A surface Ir atom (bonded to H and 9 Ir, and to Al of the adsorbate; 1.2 Å below the adsorbate-free surface's top heavy atom; one of 2 alike) beside reacted AlH3(NMe3) (split into C3H11AlN (on Ir and O) and H (on Ir)) on Ir(111) slab with a p(2×2) array of O adatoms in threefold fcc positions (¼ monolayer) (coverage 0.98 per nm²) was studied in r²SCAN ΔSCF on r²SCAN+rVV10 geometries (remark: its lab check passed, but had no case like this; other products may be lower), where its core-level Ir 4f7/2 binding energy (from the Fermi level, calibrated to one measured line) equals 60.79 eV, its core-level Ir 4f7/2 binding-energy shift (relative to the substrate's own line) equals -0.02 eV, its initial-state part of the Ir 4f7/2 shift (relative to the substrate's own line) equals -0.25 eV and its final-state (screening) part of the Ir 4f7/2 shift (relative to the substrate's own line) equals 0.23 eV.